We ran B3LYP-D4/C-PCM with no outer waters on [As(C$_{2}$O$_{4}$)(OH)](aq) (trigonal pyramidal, singlet, ligand bound by 2 carboxyl O; ligand, in any protonation state: oxalate) and found that its d$_{min}$(As–O_carboxyl) is 1.895 Å, its maximum As–O(carboxyl) bond distance is 1.900 Å and its arsenic–hydroxide bond length is 1.774 Å.